Computed values

amorphous InGaZnO4 (cooled at 3 K/ps), In atom (bonded to 6 O at 2.10 to 2.35 Å), defect-free, quenched sample 8 | HSE06 on r2SCAN geometries (remark: such values missed their lab check, which had only other elements; a learned potential made the glass) | ¹¹⁵In C_Q -237 MHz
Ni substituting for Si at the asymmetric 104° grain boundary (2 -3 5)/(-1 0 -1) in MnP-type NiSi, antisite coverage 6.33 atoms/nm², most stable arrangement identified | RPBE (remark: not checked against measurements; may depend on the cell's size) | mean segregation energy E_seg per antisite atom referenced to a substitutional site in bulk NiSi (negative = favorable) -1.19 eV
reaction Rh(cod)(Cp)* → Rh(Cp)* + cod* on Rh(111), cod: 1,5-cyclooctadiene | harmonic transition-state theory on RPBE//rev-vdW-DF2 (remark: DFT didn't follow the whole path; the reactant is unbound in this method, so this means little) | log10 of the forward rate constant in s⁻¹ at 200 °C -6.8 | log10 of the forward rate constant in s⁻¹ at 300 °C -3.2 | log10 of the forward rate constant in s⁻¹ at 400 °C -0.7
MoS2, recoiling Mo atom, 2H polytype, bonded to 6 S, 150-atom cell at 0 K, at r2SCAN+rVV10's lattice, kicked about 3° off the line of one of its bonds, towards that neighbour, 3° from pointing at a bonded neighbour, 130° from the c axis, on a line that passes 0.1 Å from the S atom 2.4 Å ahead, one trajectory after a recoil of 17.2 eV | r2SCAN molecular dynamics | distance between the recoiling atom and its original site 6.91 fs into the recoil 0.40 Å | distance between the recoiling atom and its original site 8.96 fs into the recoil 0.51 Å | distance between the recoiling atom and its original site 13.52 fs into the recoil 0.72 Å | distance between the recoiling atom and its original site 20.47 fs into the recoil 0.95 Å | distance between the recoiling atom and its original site 30.4 fs into the recoil 1.15 Å | distance between the recoiling atom and its original site 46.26 fs into the recoil 1.40 Å
bare amorphous HfO2, reaction Hf(tfac)3* + Htfac(g) → Hf(tfac)4* + H* (on O) (tfac = trifluoroacetylacetonate) at a top Hf atom (originally bonded to 5 O), 1.19 nm² cell | rev-vdW-DF2//r2SCAN+rVV10 (remark: not checked against measurements; a state may be metastable; crowded by its periodic images; one patch of a glass that a learned potential made) | ΔE of ligand uptake -0.45 eV
Σ13(320) symmetric tilt grain boundary with a [001] tilt axis in bcc Fe | RPBE (remark: not checked against measurements; may depend on the cell's size) | work of separation, W_sep 3.18 J/m2
wurtzite GaN (P63mc), Sn on Ga's site, charge +1, no free-carrier scattering, 1e20 defects/cm³, averaged over directions | PBEsol (partly with r2SCAN force constants) + T-matrix and Boltzmann transport (remark: the same calculation in r2SCAN missed its lab check on dopants that give free carriers; the defect's scattering is probably a little low) | lattice thermal conductivity at 300 K with defect scattering from force-constant changes only 195 W/mK
dissociation of AsO2Br⁻ into AsO2 and Br⁻ in the gas phase | ωB97M-V//ωB97X-D3(BJ) (remark: not checked against measurements) | E_diss at 0 K 1.83 eV
quartz (SiO2) (No. 154), complex of an oxygen monovacancy and a substitutional hafnium impurity at the silicon site, spin magnetic moments of 0 and 1 μB in charge states 0 and -1, respectively | hybrid DFT (HSE06) (remark: the same atoms are lower as another defect; such values missed their lab check) | full width at half maximum of the emission band at 0 K for hole capture at charge -1 0.60 eV
non-crystalline In-Zn oxide of metal composition In:Zn = 1:3, Zn atom (bonded to 4 O; 3.17 Å from the defect) at an O vacancy (charge +2; the missing O was bonded to 1 In and 3 Zn; nearest metals In at 2.1 Å, Zn at 2.3 Å, Zn at 2.7 Å, Zn at 3.1 Å and Zn at 3.2 Å) | LAK on r2SCAN geometries (remark: such values missed their lab check; a learned potential made the glass) | zinc-67 quadrupolar coupling C_Q -30.1 MHz
B-Nb2O5, molybdenum in an interstitial position | DD-RSH-CAM (remark: a lower state may be missing; the guest may have taken a host atom's site; an unsure finite-size correction; this method missed its lab check on levels) | no-phonon line energy for electron trapping by the defect in charge state +6 2.77 eV | structural relaxation energy after a defect of charge +6 captures an electron 1.30 eV | Eem (radiative e⁻ capture, initial charge +6) 1.48 eV | free-to-bound emission linewidth at 300 K (electron capture in charge state +6) 0.79 eV
amorphous In-Ga-Zn oxide (In:Ga:Zn = 10:1:1), Ga atom (bonded to 5 O; 3.96 Å from the defect) at an O vacancy (charge +2; the missing O was bonded to 3 In; nearest metals In at 1.9 Å, In at 2.2 Å, In at 2.6 Å, In at 3.5 Å and In at 3.7 Å) | DFT (r2SCAN) (remark: not checked against measurements; a learned potential made the glass; the structure isn't a minimum in HSE06; includes a lasting rearrangement of the glass; without the cell's charged background, about 0.2 eV higher per unit of positive charge; with the core hole its sign may differ) | Ga 1s XPS binding energy shift (initial-state approximation) referenced to the mean of all Ga sites in the defect-free film 0.00 eV | initial-state contribution to the Ga 1s binding energy shift, referenced to the same atom with no defect present 0.10 eV
Ce-doped polar orthorhombic Hf0.5Zr0.5O2 (Pca2₁) with Ce on 6.25% of cation sites, (111)-oriented film at -1% biaxial strain, single Hf15Zr15Ce2O64 special quasirandom structure | r2SCAN+rVV10 (remark: not checked against measurements) | mean static k value at fixed strain 23.5 | film k value (static, out-of-plane, fixed strain) 24.3 | ⟨ε∞⟩ 5.04 | εaa(0) at fixed strain, a being the long axis 20.5 | static dielectric constant along b at fixed strain 25.0 | static relative permittivity εr along the polar c-axis at constant strain 24.9
reaction HOCl + Si(OH)2(GeH3)2 → HCl + Si(OH)2(GeH3)(OGeH3) in aqueous solution, pure water as a continuum only, non-dissociated solutes at 1 mol/L | DLPNO-CCSD(T)/CBS//B3LYP-D4 plus ωB97M-V/SMD solvation (remark: checked against only a few measurements) | reaction Gibbs energy ΔrG at 25 °C -386.3 kJ mol⁻¹
S diffusion along the Σ5 (210)[001] symmetric tilt grain boundary in fcc Ag | DFT (r2SCAN) (remark: this method missed its lab check; may depend on the cell's width) | energy of the S_Ag–V_Ag pair relative to the most stable S state there 0.12 eV
monoclinic (P21/c) Hf0.5Zr0.5O2 with Al on 9.38% of the cation sites and P on 9.38% of the cation sites, stress-free, one quasi-random Hf13Zr13Al3P3O64 cell | hybrid DFT (HSE06) | mean static k value at fixed strain 18.3 | ε_min^S (static, smallest principal value) 15.4 | middle principal static relative permittivity at fixed strain 17.7 | highest principal component of the static clamped-strain permittivity 21.9
non-crystalline In-Ga oxide of metal composition In:Ga = 1:2, Ga atom (bonded to 4 O; 2.94 Å from the defect) at interstitial H (charge -1; as a hydroxyl; nearest metals Ga at 2.4 Å, In at 2.5 Å, In at 2.8 Å, Ga at 2.9 Å and Ga at 3.0 Å) | DFT (r2SCAN) (remark: such values missed their lab check; a learned potential made the glass; it may ionize in a larger cell; metals trap two of the electrons, and in HSE06 such forms are almost never as stable as charge +1) | ⁷¹Ga quadrupole coupling constant (C_Q) 10.4 MHz | quadrupole asymmetry parameter η 0.16
rocksalt MgO/BeO (110) superlattice, 2 cation planes alternating with 2, P1 cell under zero external stress | DD-PBE0 on r2SCAN+rVV10 geometries (remark: not checked against measurements; the rock-salt cell is probably only metastable) | calculated band gap 8.03 eV
MnCl2(10-14), reaction Mn(PMe3)* + PMe3(g) → Mn(PMe3)2* at a top Mn atom (originally bonded to 5 Cl), 1.58 nm² cell | r2SCAN+rVV10 (remark: not checked against measurements; a state may be metastable) | ΔE of ligand uptake -0.62 eV
vacancy-compensated Na-doped wurtzite Zn0.67Mg0.33O (Na on 4.17% of cation sites, vacancies on 2.08% of O sites), σ = 0, monodomain, single SQS configuration, Zn30Mg16Na2O47 | hybrid DFT (HSE06) (remark: not checked against measurements) | elastic constant C11 191 GPa | elastic constant C12 105 GPa | elastic constant C13 91 GPa | elastic constant C33 173 GPa | elastic constant C44 44 GPa
bare Cu(100), aniline adsorbed, 1.01 nm² cell | transition-state theory on rev-vdW-DF2//r2SCAN+rVV10 (remark: this method missed its lab check on desorption) | activation energy for molecular desorption from the Arrhenius equation at 250 °C 0.88 eV | log10 of the rate coefficient for molecular desorption in s⁻¹ at 150 °C 7.2 | log10 of the rate coefficient for molecular desorption in s⁻¹ at 250 °C 9.2 | log10 of the rate coefficient for molecular desorption in s⁻¹ at 350 °C 10.6 | log10 of the rate coefficient for molecular desorption in s⁻¹ at 450 °C 11.5
an isolated pair of neutral As and Re atoms, lowest electronic state found, positive if the Re end is positive | scalar-relativistic r2SCAN | dipole moment at a separation of 0.35 Å 3.19 D | dipole moment at a separation of 0.4 Å 1.34 D | dipole moment at a separation of 0.45 Å -3.06 D | dipole moment at a separation of 0.5 Å -2.57 D | dipole moment at a separation of 0.6 Å -2.68 D | dipole moment at a separation of 0.7 Å -2.40 D
otherwise hydrogen-terminated Si(001) 2x1 surface, reaction SiH2Cl* → SiH* + HCl(g) (elimination from an adsorbed fragment; the group's Cl leaves with one of its own H atoms) at the two atoms of one dimer (Si-SiH2Cl and Si-H), 2.36 nm² surface cell | rev-vdW-DF2//r2SCAN+rVV10 (remark: not checked against measurements) | ΔE_rxn (separated products) 2.63 eV | energy change of reaction up to the adsorbed products 2.41 eV | desorption energy of the gas-phase product 0.23 eV
Zn at the Σ3 (111)[1-10] STGB in bcc Mo, Mo-site substitution, solute areal density 1.45 nm⁻² | PBEsol + Landauer transport (remark: the same calculation in r2SCAN missed its lab check on pure metals' clean boundaries; may not be converged) | additional specific resistance due to the solute 0.035 fΩ m² | area-normalized resistance 0.808 fΩ m² | mean probability of electron backscattering at the interface 50.3 % | areal Landauer conductance 0.6227 ×10¹⁵ S/m²
O_i defect in amorphous In-Ga oxide, cation ratio In:Ga = 1:1, at a site where it rests at charge 0 as a peroxide ion, with O bonded to In at 2.24 Å, In at 2.39 Å, In at 2.63 Å, and O bonded to In at 2.13 Å, In at 2.17 Å, Ga at 2.34 Å | HSE06 (relaxed in HSE06) (remark: a learned potential made the glass; not checked against measurements, and a related check on crystals missed; one site in one model; a lower form of another sort isn't counted) | effective correlation energy U -0.92 eV
aqueous species Hg(NO3)(H2O)5⁺, octahedral, singlet, ligand bound by 1 O; ligand, in any protonation state: nitrate | B3LYP-D4/C-PCM with 12 explicit outer waters | mean coordination bond length ⟨Hg–O_lig⟩ 2.594 Å | mean bond length ⟨Hg–Ow⟩ 2.402 Å | hydrogen-bond number NHB (donor: solute, acceptor: outer waters) 10 | number of HOH···solute hydrogen bonds from the outer waters 6
amorphous Si3N4 with areal densities of 4.3 × 10¹⁴ NH2/cm² and 4.3 × 10¹⁴ NH/cm², In atom (in C2H6In; bonded to 2 C, and to 2 N of the surface) of reacted InMe3 (split into C2H6In (on N) and CH3 (on Si)), coverage = 0.86/nm2 | PBEsol ΔSCF on r2SCAN+rVV10 geometries (remark: not checked against measurements; one small patch, and a learned potential made the glass; the surface is metastable, as it has a lower form; other products may be lower) | ΔCEBE(In 3d5/2) relative to In bonded to 3 C in gas-phase InMe3 -1.54 eV
2H-AlN, substitutional gold impurity at the aluminum site, charge state +1, 3 unpaired electrons, free-carrier scattering neglected, directionally averaged | PBEsol (partly with r2SCAN force constants) + T-matrix and Boltzmann transport (remark: the same calculation in r2SCAN missed its lab check on dopants that give free carriers; the defect's scattering is probably a little low; leaves out scattering by the defect's spin or reorientation; from a small supercell, whose images affect the defect strongly) | number density of defects degrading the 300 K lattice thermal conductivity by 10% 2.1e+18 cm^-3 | number density of defects degrading the 300 K lattice thermal conductivity by 50% 4.4e+19 cm^-3
bare (-111) surface of monoclinic ZrO2, C atom (bonded to H, 2 C and Hf; one of 5 alike) of intact adsorbed HfCp(NMe2)3, coverage = 0.75/nm2 | r2SCAN on r2SCAN+rVV10 geometries | initial-state Bader charge of C (no core hole) -0.25 e | Bader charge on C in the core-hole state, including the charge of the hole -1.28 e | extra electrons in the adsorbate's Bader volumes with the core hole relative to the ground state (overestimate of charge transfer) 0.18 | peak-to-peak variation of the initial-state carbon 1s shift among like atoms 0.08 eV
body-centred cubic W(110) / Cl / body-centred cubic W(110) stack with Cl at 3.5 × 10¹⁴ cm⁻², written bottom/top, parallel close-packed rows | DFT (PBEsol) (remark: the same calculation in r2SCAN missed its lab check; an idealized interface; a lower structure may exist) | W_sep at the weakest cut 4.17 J/m2
otherwise H-covered 4H-SiC(000-1) with bilayer steps, reaction N2(g) → N2* (addition to dangling bonds; one N atom bonds to each site) at an atom of a step's edge and a top atom bonded to it (bare Si and bare C), 2.62 nm² cell | rev-vdW-DF2//r2SCAN+rVV10 (remark: r2SCAN+rVV10 missed its lab check on barriers) | activation energy from the adsorbed state 1.05 eV | energy of the transition state above the separated reactants 0.90 eV | reverse barrier height Eb,rev 0.13 eV | energetic span of the reaction path (largest rise from any state to a later one) 1.05 eV
In-Ga-Zn oxide (amorphous, 2:1:1 metal atomic ratio), O atom (bonded to 3 In; 2.71 Å from the defect) at an O vacancy holding one H (charge -1; as H on metal; the missing O was bonded to 2 In and 2 Zn; nearest metals Zn at 1.5 Å, Zn at 2.1 Å, In at 2.5 Å, In at 2.5 Å and In at 2.9 Å) | DFT (r2SCAN) (remark: not checked against measurements; a learned potential made the glass; it may ionize in a larger cell; metals trap two of the electrons, and in HSE06 such forms are almost never as stable as charge +1; includes a lasting rearrangement of the glass; without the cell's charged background, about 0.2 eV higher per unit of positive charge; with the core hole its sign may differ) | O 1s XPS binding energy shift (initial-state approximation) referenced to the mean of all O sites in the defect-free film -0.12 eV | initial-state contribution to the O 1s binding energy shift, referenced to the same atom with no defect present 0.04 eV